DFT results

CH₃C(C)CHC(CH₃)CH₂O* + O* → CH₃C(C)CHC(CH₃)CHO* + OH* step on the (101̄1) surface of Ru; harmonic transition-state theory on rev-vdW-DF2 (remark: this method missed its lab check on barriers); log10 of the forward reaction rate per site in s⁻¹ at unit coverages and 200 °C -0.6; log10 of the forward reaction rate per site in s⁻¹ at unit coverages and 300 °C 1.9; log10 of the forward reaction rate per site in s⁻¹ at unit coverages and 400 °C 3.7; log10 of the reverse rate constant in s⁻¹ at 300 °C, per site at unit coverages -0.8
reaction Al(hfac)* → Al* + hfac* on Rh(211), hfac: hexafluoroacetylacetonate; harmonic transition-state theory on r2SCAN+rVV10//rev-vdW-DF2 (remark: the same calculation in rev-vdW-DF2 missed its lab check on barriers; a much lower path may exist; the slab's lower magnetic state isn't used); log10 of the rate constant of the forward reaction in s⁻¹ at 200 °C -6.2; log10 of the rate constant of the forward reaction in s⁻¹ at 300 °C -2.6; log10 of the rate constant of the forward reaction in s⁻¹ at 400 °C -0.2; log10 of the reverse rate constant in s⁻¹ at 300 °C, per site at unit coverages 6.7
surface step NbF₅* + SiH₃* → NbF₄* + SiH₃F* on the silicon-terminated (101̄2) face of NbSi₂; harmonic transition-state theory on optB88-vdW//rev-vdW-DF2 (remark: the same calculation in rev-vdW-DF2 missed its lab check on barriers; the saddle is only one stage's, and another may be higher; a lower path, on which other bonds change too, may exist; DFT didn't follow the whole path); log10 of the forward reaction rate per site in s⁻¹ at unit coverages and 200 °C 4.2; log10 of the forward reaction rate per site in s⁻¹ at unit coverages and 300 °C 5.8; log10 of the forward reaction rate per site in s⁻¹ at unit coverages and 400 °C 6.9; log10 of the reverse rate constant in s⁻¹ at 300 °C, per site at unit coverages 0.7
reaction MoH2Cp2* + H* → MoHCp2* + H2* on Mo(110); harmonic transition-state theory on RPBE//rev-vdW-DF2 (remark: only an estimate, as no saddle converged); log10 of the forward reaction rate per site in s⁻¹ at unit coverages and 200 °C 1.1; log10 of the forward reaction rate per site in s⁻¹ at unit coverages and 300 °C 3.6; log10 of the forward reaction rate per site in s⁻¹ at unit coverages and 400 °C 5.4; log10 of the reverse rate constant in s⁻¹ at 300 °C, per site at unit coverages -4.5
transfer of one H atom from adsorbed cyclo[CH₂CHCHCHCHCH] to the Co(0001) surface to leave adsorbed C₆H₆; harmonic transition-state theory on RPBE//rev-vdW-DF2; log10 of the rate constant of the forward reaction in s⁻¹ at 200 °C 8.7; log10 of the rate constant of the forward reaction in s⁻¹ at 300 °C 9.5; log10 of the rate constant of the forward reaction in s⁻¹ at 400 °C 10.1; log10 of the reverse rate constant in s⁻¹ at 300 °C, per site at unit coverages 3.9
reaction AlCpI2* → AlCpI* + I* on Al/Co-terminated CoAl(110); harmonic transition-state theory on optB88-vdW//rev-vdW-DF2 (remark: the same calculation in rev-vdW-DF2 missed its lab check on barriers; a bond is so stretched that an adsorbate may be little more than its pieces; close to its periodic image, so may depend on the cell's size; the barrier may be far too high, as the path may not begin at the reactant's lowest pose; no saddle was found on the path); log10 of the rate constant of the forward reaction in s⁻¹ at 200 °C 8.1; log10 of the rate constant of the forward reaction in s⁻¹ at 300 °C 9.1; log10 of the rate constant of the forward reaction in s⁻¹ at 400 °C 9.8
the reaction O2* → 2 O* on W(110); harmonic transition-state theory on optB88-vdW//rev-vdW-DF2 (remark: the same calculation in rev-vdW-DF2 missed its lab check on barriers; it probably has a faster way to split; the saddle is mainly another motion than the bond's breaking); log10 of the rate constant of the forward reaction in s⁻¹ at 200 °C 11.5; log10 of the rate constant of the forward reaction in s⁻¹ at 300 °C 11.6; log10 of the rate constant of the forward reaction in s⁻¹ at 400 °C 11.8; log10 of the reverse rate constant in s⁻¹ at 300 °C, per site at unit coverages -48.4; log10 of the reactive sticking coefficient at 300 °C 0.0
dissociation of adsorbed CHCHCHCHCHO into adsorbed CHCHCCHCHO and H on Cu(111); harmonic transition-state theory on optB88-vdW//rev-vdW-DF2 (remark: the same calculation in rev-vdW-DF2 missed its lab check on barriers); log10 of the rate constant of the forward reaction in s⁻¹ at 200 °C 2.7; log10 of the rate constant of the forward reaction in s⁻¹ at 300 °C 4.6; log10 of the rate constant of the forward reaction in s⁻¹ at 400 °C 5.9; log10 of the reverse rate constant in s⁻¹ at 300 °C, per site at unit coverages 8.0